DFT results

## NaScAl4 (Pm)
PBEsol results
cell volume per atom: 19.1 Å³ per atom

## CSi7 (P-43m)
r2SCAN results
remark: doubtful
DOS near EF (about ±0.2 eV): 0.028 states/eV per atom